DFT results

* reaction cyclo[C(CH2CH3)(SiI2)CHCHCHCH]* → cyclo[C(CH2CH3)(SiI)CHCHCHCH]* + I* on Ni/Si-terminated NiSi(010) (axes b < a < c): optB88-vdW//rev-vdW-DF2 (remark: not checked against measurements) ΔE_rxn (species adsorbed separately) -0.29 eV
* cubic ordered Mg0.75Cd0.25Te (P-43m), Ir(Cd) defect, an ordered alloy: hybrid DFT (HSE06) (remark: a charge may not be stable) highest stable charge q 2 e
* tetragonal HfSiO4 (I4_1/amd), Ag(Hf) defect: hybrid DFT (HSE06) highest stable charge q 1 e, lower limit of the stable charge states -3 e
* GaF3(01-12), fivefold site, ligand transfer F* + Ga(CH3)3 → CH3* + GaF(CH3)2, which hands CH3 to a top Ga atom (originally bonded to 5 F), 2.01 nm² cell: RPBE//r²SCAN+rVV10 (remark: r2SCAN+rVV10 missed its lab check on barriers; a more strongly bound state lies off this path; no saddle was found) effective barrier including desorption, defined as the largest rise from any state to a later state 1.03 eV
* a-InZnO (In:Zn = 1:2), O atom (bonded to 3 In and 1 Zn; 3.34 Å from the defect) at interstitial H (charge -1; as a hydroxyl; nearest metals Zn at 2.4 Å, Zn at 2.4 Å, In at 2.6 Å, In at 2.7 Å and Zn at 2.7 Å): HSE06 on r²SCAN geometries (remark: such values missed their lab check; a learned potential made the glass; it may ionize in a larger cell; metals trap two of the electrons, and in HSE06 such forms are almost never as stable as charge +1; includes a lasting rearrangement of the glass) NQCC C_Q for ¹⁷O 2.37 MHz
* wurtzite AlN in which Ca replaces 6.25% of the cations and 2.08% of the N sites are left vacant for charge compensation, stress-free, one quasi-random Al45Ca3N47 cell, lowest unconstrained path found for polarization reversal in 48 formula units: DFT (r2SCAN) (remark: not checked against measurements) polarization reversal barrier 71.7 meV per formula unit
* S diffusion along the coincidence interface of Cu(111) with O-terminated α-quartz SiO2(0001), matched at 4:1 surface cells, rotated by 0°, SiO2 strained by 2.8% and 2.8%: DFT (PBEsol) (remark: the same calculation in r2SCAN missed its lab check; an idealized interface) total activation energy for diffusion along [-101] 1.33 eV, total activation energy for diffusion along [1-21] 1.33 eV
* SiH2CH3/Mo3Si(110) (Si-terminated, Si precoverage 8.9 nm⁻²), 1.35 nm² cell: RPBE//rev-vdW-DF2 (remark: the same calculation in rev-vdW-DF2 missed its lab check on clean surfaces) formation energy w.r.t. CH4(g) + SiH4(g) + H2(g) -0.07 eV, shift in adsorption energy vs. the clean surface (positive if weaker) 0.33 eV
* Ta3N5 (amorphous), one He atom, at one cell's bottleneck, in a ring of 4 Ta and 4 N atoms, centred 1.66 Å from the nearest atom of the undisturbed glass, closest contact He to N 1.94 Å: r²SCAN+rVV10 (remark: not checked against measurements; a learned potential made the glass) permeation activation energy EP (maximum along the most favorable pathway through the glass, measured from the free gas) 1.95 eV, ΔZPE (permeation barrier) 0.09 eV
* amorphous Al2O3 on amorphous InGaZn4O7, O atom (bonded to 1 Al at 1.81 Å, 1 Ga at 1.92 Å and 2 Zn at 1.96 to 2.26 Å; 2.8 Å from the defect's centre; 0.3 Å into the amorphous Al2O3 from the interface) at an O vacancy with added N (charge -1; 0.9 Å into the amorphous InGaZn4O7 from the interface) in a stack: r²SCAN ΔSCF on HSE06 geometries (remark: atoms' shifts narrowly missed their lab check; one small model of the interface) O 1s binding energy shift with respect to the same atom without the defect -0.92 eV
* InAl3As4 (P-43m), vanadium (V, which isn't a vacancy) on In's site, an ordered alloy: hybrid DFT (HSE06) (remark: this method missed its lab check) highest stable charge q 0.00 e, lower limit of the stable charge states -1 e
* gaseous CoCp(vtms)⁻, doublet, anion of: (cyclopentadienyl)(vinyltrimethylsilane)cobalt: ωB97X-D3(BJ) zero-point energy 6.442 eV
* monoclinic ZrO2 (P2_1/c), Sc(Zr)–Va(O) pair, charge 0, spin 1/2, on the O site with 3 Zr at a mean 2.09 Å, about C1 symmetry: DD-PBE0 on HSE06 geometries net spin magnetization summed over all O sites 0.30 electrons, net spin magnetization summed over all Sc sites 0.12 electrons, net spin magnetization summed over all Zr sites 0.57 electrons
* hydroxylated α-Al2O3(0001), with 15.3 bridging OH per nm², C atom (in a molecule with no bond to the surface; bonded to 3 H and N; one of 6 alike) of intact adsorbed SiH(NMe2)3, coverage 0.73 per nm²: r²SCAN ΔSCF on r²SCAN+rVV10 geometries (remark: not checked against measurements) C 1s core-level shift (CLS) referenced to C with 3 H and one N as bonded neighbors in the free tris(dimethylamino)silane (3DMAS) molecule -1.39 eV, initial-state C 1s binding-energy shift vs. C bound to 3 H and N in gas-phase tris(dimethylamino)silane (TDMAS) -0.47 eV, final-state (screening) part of the C 1s shift relative to C bonded to 3 H and N in gaseous SiH(NMe2)3 -0.92 eV
* β-Ga2O3 (C2/m), N(O)–Va(Ga) pair, on the Ga site with 4 O neighbours at a mean 1.84 Å and the O site with 3 Ga neighbours at a mean 1.87 Å, net spin 1 μB at charge -1 and 0 μB at charge -2, in a metastable form at charge -1: DFT (r2SCAN) (remark: one charge is never the lowest (negative U); the host also self-traps holes; such energies were too low in their lab check) vertical photoionization energy for hole emission from charge state -1 3.01 eV
* a single Hf adatom on monolayer MoSe2: rev-vdW-DF2 (remark: the same calculation in r2SCAN+rVV10 missed its lab check on barriers; the adatom is metastable, as it's lower once it enters or rearranges the surface; assumes that the spin changes freely along the path; functionals disagree on its spin) Ed (hopping, easiest direction) 0.525 eV